{"compound": "amorphous SiO2 of ordinary density, built by bond switching", "system": "reaction Si-O + NH3 → Si-NH2 + H-O of one molecule with one Si-O bond, at one 1.64 Å bond picked for a low product, with the attacked Si bonded to 4 O, and the leaving O to 2 Si at an angle of 143° to the bond", "method": "r2SCAN+rVV10", "remark": "the glass is a bond-switching model", "calculated Eg (Γ point, unreacted cell without the molecule) [eV]": 6.28, "calculated Γ-point electronic gap of the cell in the initial state (molecule in place, not yet reacted) [eV]": 4.47, "calculated zone-center band gap of the transition-state supercell [eV]": 4.98, "calculated Eg(Γ) of the product cell [eV]": 5.51}
{"compound": "OZn", "system": "Zn vacancy (V_Zn), charge +1, spin 3/2, about C3v symmetry", "method": "DFT-HSE06", "total spin population on the O atoms [electrons]": 2.94, "total spin population on the Zn atoms [electrons]": 0.06}
{"compound": "O vacancy near the interface of SiO2 on Si0.75Ge0.25(001) strained to Si", "system": "2.0 Å into the amorphous SiO2 from interface 1, total charge 0, reaction: Si-Si + H2 → Si-H + H-Si", "method": "DFT-r2SCAN", "remark": "one path at one site in one model; may include a change elsewhere in the stack; not checked against measurements", "reverse barrier [eV]": 2.36}
{"compound": "the gas-phase dissociative electron attachment e⁻ + NH2Br → NHBr⁻ (as loosely held pieces) + H", "method": "ωB97M-V//ωB97X-D3(BJ)", "remark": "not checked against measurements", "minimum energy thermochemically required for the reaction at 0 K [eV]": 2.36}
{"compound": "hydroxylated m-HfO2(001) (7.6 bridging OH nm⁻²) after exchange of 3.8 OH nm⁻² for Br", "system": "1.05 nm² cell", "method": "HSE06//r2SCAN+rVV10", "VBM of the upper half of the slab vs. vacuum [eV]": -7.91, "lowest empty level of the top half of the slab, measured from vacuum [eV]": -2.97}
{"compound": "bare Ru(0001) slab", "system": "reaction triazole → C2H2N3* + H* (by N-H scission; triazole = 1,2,4-triazole), 1.01 nm² cell, gas at 10 Pa", "method": "transition-state theory on optB88-vdW//r2SCAN+rVV10", "remark": "r2SCAN+rVV10 missed its lab check on sticking probabilities; with estimated vibrations", "log10 k_fwd (k_fwd in s⁻¹, adsorbed reactant) at 250 °C": 11.0}
{"compound": "amorphous InGaZnO4 (cooled at 3 K/ps)", "system": "Zn atom (neighbours O at 2.00, 2.01, 2.07, 2.11 and 2.12 Å; nearest metal Zn at 3.08 Å), defect-free, quenched sample 1", "method": "LAK ΔSCF on r2SCAN geometries", "remark": "not checked against measurements; a learned potential made the glass", "Zn 2p core-level shift (CLS) from the mean Zn binding energy in the pristine film [eV]": -0.12}
{"compound": "the gas-phase reaction Pt(CO)3(PF3) → Pt(CO)2(PF3) + CO", "method": "a collision-limit estimate on CCSD(T)//PBE0-D3(BJ)", "remark": "not checked against measurements; at the collision or kT/h limit", "upper bound on log10(k∞/s⁻¹) at 300 °C": 13.1, "upper bound on log10(k∞/s⁻¹) at 400 °C": 13.1}
{"compound": "decomposition of adsorbed CH3NH to adsorbed CH3 and adsorbed NH on Ni/Si-terminated NiSi(111)", "method": "RPBE//rev-vdW-DF2", "Ea from the adsorbed reactant [eV]": 2.12}
{"compound": "H-terminated Si(110) (one H per surface Si atom)", "system": "etch step (*Si)(*SiH)2Si(OH) + H2O(g) + H2O(g) → (*SiH)2Si(OH)2 + *SiH + H2O(g) (H2O breaking the Si-Si back bond, with a second H2O as the proton's relay), 1.25 nm² cell", "method": "r2SCAN+rVV10", "remark": "not checked against measurements", "combined adsorption energy E_ads of both molecules in the pre-reaction complex (negative if favourable) [eV]": -0.86, "reaction energy from separated reactants to separated products [eV]": -0.53, "energy of the adsorbed products relative to the separated reactants [eV]": -1.01, "E_des of the gaseous product [eV]": 0.48}
{"compound": "the gas-phase dissociative electron attachment e⁻ + Y(MeCp)2 → Y(MeCp)⁻ + MeCp", "method": "PBE0-D3(BJ)//ωB97X-D3(BJ)", "remark": "not checked against measurements", "minimum energy thermochemically required for the reaction at 0 K [eV]": 3.59}
{"compound": "elementary step CH3C(C)NH2* + * → CH3C(C)NH* + H* on Rh(111)", "method": "rev-vdW-DF2", "remark": "this method missed its lab check", "Ea from the adsorbed reactant [eV]": 1.05}